Calculated properties

r²SCAN molecular dynamics run on bare p(2×2) buckled-dimer (100) surface of silicon modified by adding 13.5 bromine atoms per square nanometer, recoil ejection of SiBr3 from the surface, kick along the outward normal to the group SiBr3 as a whole, which has 1 Si-Si bond to the surface and whose Si lies 2.04 Å below the highest atom, 1.18 nm² cell at 0 K, one trajectory after a recoil of 2.562 eV, the departing fragment being the kicked atoms with any ligands that hung on them, less any that have broken away finished: upward displacement of the departing fragment at t = 39.58 fs = 0.52 Å, upward displacement of the departing fragment at t = 83.3 fs = 1.01 Å, upward displacement of the departing fragment at t = 146.89 fs = 1.53 Å, upward displacement of the departing fragment at t = 337.68 fs = 2.00 Å, upward displacement of the departing fragment at t = 476.79 fs = 2.51 Å, upward displacement of the departing fragment at t = 596.03 fs = 3.01 Å
r²SCAN molecular dynamics run on originally bare monoclinic HfO2(-111) on which O has been replaced by 2 Br at 3.1 per nm², recoil ejection of HfBr from the surface, outward-normal kick to the whole HfBr group incl. shared ligands, 4 Hf-O, 1 Hf-Br and 1 Br-Hf bonds to the surface, Hf 2.50 Å below the highest atom, 1.31 nm² cell, 0 K, one trajectory, 27.44 eV recoil, departing fragment = kicked atoms plus ligands that stayed on them, minus any that broke away finished: upward displacement of the departing fragment at t = 13.03 fs = 0.58 Å, upward displacement of the departing fragment at t = 23.35 fs = 1.02 Å, upward displacement of the departing fragment at t = 36.22 fs = 1.52 Å, upward displacement of the departing fragment at t = 49.63 fs = 2.01 Å, upward displacement of the departing fragment at t = 65.52 fs = 2.54 Å, upward displacement of the departing fragment at t = 81.68 fs = 3.01 Å